DFT results

Q: What does r2SCAN on r2SCAN+rVV10 geometries give for a surface O atom (bonded to H and 2 La, and to Zr of the adsorbate; 0.1 Å above the adsorbate-free surface's top heavy atom) beside the adsorbed product of the step O-H* + Zr(NMe2)4 → O-Zr(NMe2)3* + HNMe2 on hydroxylated hexagonal La2O3(0001), with 10.0 OH per nm² (coverage 0.83 per nm²) (remark: one of several forms of this termination; the surface is metastable, as it has a lower form; the product may have lower forms; a little less sure, as it converged slowly)?
A: The Bader charge on O in the core-hole state, including the charge of the hole is -0.83 e.